Relaxed structures from a DFT study of the gas-phase oxidative addition RhCp + SiH2Cl2 → Rh(SiH2Cl)CpCl

They can include metastable forms and fragments. Learned potentials proposed many of the starting structures.

A free molecule (5 C, 2 Cl, 7 H, 1 Rh and 1 Si atoms, singlet), relaxed in ωB97X-D3(BJ):
16
pbc="F F F"
Rh 0.018 -0.244 0.582
C -0.044 1.871 -0.259
H -0.555 2.701 0.227
C 1.299 1.512 -0.091
H 2.02 1.996 0.566
C 1.545 0.313 -0.867
H 2.497 -0.213 -0.934
C 0.352 -0.011 -1.573
H 0.219 -0.837 -2.27
C -0.663 0.896 -1.134
H -1.696 0.913 -1.478
Cl 1.318 -1.086 2.342
Si -1.139 -1.981 1.069
H -1.311 -0.313 1.616
H -1.099 -2.9 2.219
Cl -2.76 -2.616 -0.015
